Computed values

HSE06 at r²SCAN's lattice gives P at the N position in beta-trisilicon tetranitride (P63/m, No. 176) (charge state +2, C3 symmetry) a P–N bond length at the defect of 1.834 Å.